{"formula": "β-Si3N4 (0001) surface without adsorbates", "case": "surface N atom (bonded to 2 Si, and to Si of the adsorbate; 0.2 Å below the adsorbate-free surface's top heavy atom) beside reacted SiH3(NiPr2) (split into C6H14NSi (on N and Si), H (on Si) and 2 × H (on N)), surface concentration Γ = 0.67 nm⁻²", "xc": "r2SCAN ΔSCF on r2SCAN+rVV10 geometries", "remark": "its lab check passed, but had no case like this; the surface is metastable, as it has a lower form; other products may be lower", "core-level N 1s binding energy (from the vacuum level of the adsorbate-free surface, calibrated to one measured line) [eV]": 402.79, "core-level N 1s binding-energy shift (relative to the substrate's own line) [eV]": 0.15, "initial-state part of the N 1s shift (relative to the substrate's own line) [eV]": 0.15, "final-state (screening) part of the N 1s shift (relative to the substrate's own line) [eV]": 0.00}
{"formula": "clean (100) surface of TiN", "case": "N atom (in C6H18N3Zr; bonded to 2 C and Zr, and to Ti of the surface; one of 2 alike) of the adsorbed product of the step Zr(NMe2)4 → Zr(NMe2)3* + NMe2*, surface concentration Γ = 0.86 nm⁻²", "xc": "PBEsol ΔSCF on r2SCAN+rVV10 geometries", "remark": "its lab check passed, but had no case like this; the program warned about the relaxation's electronic state; the product may have lower forms; the hole is probably overscreened in this small cell", "core-level N 1s binding energy (from the Fermi level, calibrated to one measured line) [eV]": 399.17, "core-level N 1s binding-energy shift (relative to the substrate's own line) [eV]": 1.74}
{"formula": "amorphous SiO2 surface at a coverage of 4.1 F atoms per nm²", "case": "N atom (bonded to 2 C and Hf; N-C 1.44 to 1.46 Å, N-Hf 2.03 Å) of intact adsorbed HfCp(NMe2)3, surface concentration Γ = 0.69 nm⁻²", "xc": "HSE06 ΔSCF on r2SCAN+rVV10 geometries", "remark": "its lab check passed, but had no case like this; one small patch, and a learned potential made the glass; the surface is metastable, as it has a lower form", "core-level N 1s binding energy (from the vacuum level of the adsorbate-free surface, calibrated to one measured line) [eV]": 403.56}
{"formula": "hydroxylated α-Al2O3(0001), with 15.3 bridging OH per nm²", "case": "N atom (in a molecule with no bond to the surface; bonded to 2 H and C; accepting an H bond from O) of intact adsorbed (3-aminopropyl)triethoxysilane, coverage 0.73 per nm²", "xc": "PBEsol ΔSCF on r2SCAN+rVV10 geometries", "remark": "its lab check passed, but had no case like this", "core-level N 1s binding energy (from the vacuum level of the adsorbate-free surface, calibrated to one measured line) [eV]": 403.86}
{"formula": "hydroxylated m-ZrO2(-111) at a bridging OH coverage of 4.5 nm⁻²", "case": "N atom (bonded to 2 C and Hf; one of 2 alike) of intact adsorbed Hf(NMe2)4, surface concentration Γ = 0.75 nm⁻²", "xc": "r2SCAN ΔSCF on r2SCAN+rVV10 geometries", "remark": "its lab check passed, but had no case like this; a bond of the surface opens", "core-level N 1s binding energy (from the vacuum level of the adsorbate-free surface, calibrated to one measured line) [eV]": 402.19}
{"formula": "adsorbate-free cubic-phase TaN(100) with structural distortion", "case": "surface N atom (bonded to 4 Ta, and to B of the adsorbate; 0.3 Å above the adsorbate-free surface's top heavy atom) beside intact adsorbed BF3, surface concentration Γ = 0.65 nm⁻²", "xc": "r2SCAN ΔSCF on r2SCAN+rVV10 geometries", "remark": "its lab check passed, but had no case like this; the thin slab distorts; the surface is metastable, as it has a lower form; the slab is probably too thin, so it may be 0.4 eV off", "core-level N 1s binding energy (from the Fermi level, calibrated to one measured line) [eV]": 397.79, "core-level N 1s binding-energy shift (relative to the substrate's own line) [eV]": -0.64, "initial-state part of the N 1s shift (relative to the substrate's own line) [eV]": -1.02, "final-state (screening) part of the N 1s shift (relative to the substrate's own line) [eV]": 0.38}
{"formula": "dimerized Si(100) (2×1) fully covered by OH/H pairs, one per dimer, with the OH groups in line along one side of the row", "case": "N atom (in C3HCoNO4; bonded to H, O and Co, and to Si of the surface) of reacted Co(CO)3(NO) (turned into C3HCoNO4 (with H from the slab, on Si)), surface concentration Γ = 0.85 nm⁻²", "xc": "PBEsol ΔSCF on r2SCAN+rVV10 geometries", "remark": "its lab check passed, but had no case like this; the surface is metastable, as it has a lower form; other products may be lower; less sure, as electrons probably drifted into a level that the hole pulls down", "core-level N 1s binding energy (from the vacuum level of the adsorbate-free surface, calibrated to one measured line) [eV]": 404.63}
{"formula": "bare monoclinic HfO2(-111)", "case": "N atom (in C4H10N; bonded to 2 C, and to Hf of the surface) of the adsorbed product of the step SiH2(NEt2)2 → SiH2(NEt2)* + NEt2*, coverage 0.76 per nm²", "xc": "HSE06 ΔSCF on r2SCAN+rVV10 geometries", "remark": "its lab check passed, but had no case like this; the product may have lower forms", "core-level N 1s binding energy (from the vacuum level of the adsorbate-free surface, calibrated to one measured line) [eV]": 401.94}
{"formula": "clean (10-10) surface of GaN", "case": "surface N atom (bonded to 3 Ga, and to Al of the adsorbate; level with the adsorbate-free surface's top heavy atom) beside intact adsorbed AlMe2Cl, surface concentration Γ = 1.01 nm⁻²", "xc": "HSE06 ΔSCF on r2SCAN+rVV10 geometries", "remark": "its lab check passed, but had no case like this; at best metastable, as a reacted form is lower", "core-level N 1s binding energy (from the vacuum level of the adsorbate-free surface, calibrated to one measured line) [eV]": 401.63, "core-level N 1s binding-energy shift (relative to the substrate's own line) [eV]": -0.15}
{"formula": "Ge(100)-(2×1), with one H on each dimer atom", "case": "N atom (in C4H13N2Si; bonded to 2 C and Si; one of 2 alike) of the adsorbed product of the step Ge-H* + SiH(NMe2)3 → Ge-SiH(NMe2)2* + HNMe2, coverage 0.78 per nm²", "xc": "PBEsol ΔSCF on r2SCAN+rVV10 geometries", "remark": "its lab check passed, but had no case like this; the product may have lower forms", "core-level N 1s binding energy (from the vacuum level of the adsorbate-free surface, calibrated to one measured line) [eV]": 402.99}
{"formula": "amorphous InGaZnO4 with 6.9 OH per nm²", "case": "N atom (bonded to 2 C and Si, and to Ga of the surface) of intact adsorbed SiH2(NEt2)2, coverage 0.43 per nm²", "xc": "PBEsol ΔSCF on r2SCAN+rVV10 geometries", "remark": "its lab check passed, but had no case like this; one small patch, and a learned potential made the glass; the surface is metastable, as it has a lower form; at best metastable, as a reacted form is lower; a bond of the surface opens", "core-level N 1s binding energy (from the vacuum level of the adsorbate-free surface, calibrated to one measured line) [eV]": 403.68}
{"formula": "AlN(0001), with OH on three in four of the top Al atoms and H2O on the rest", "case": "N atom (in C8H26HfN4; bonded to H, 2 C and Hf; donating an H bond to O; one of 2 alike) of reacted Hf(NMe2)4 (turned into C8H26HfN4 (with H2 from the slab, on O)), coverage 1.00 per nm²", "xc": "HSE06 ΔSCF on r2SCAN+rVV10 geometries", "remark": "its lab check passed, but had no case like this; the slab has an unscreened polarization field; the surface is metastable, as it has a lower form; the slab's own field lowers the top's lines by roughly 0.55 eV against the substrate's; other products may be lower", "core-level N 1s binding energy (from the vacuum level of the adsorbate-free surface, calibrated to one measured line) [eV]": 405.33, "core-level N 1s binding-energy shift (relative to the substrate's own line) [eV]": 3.44}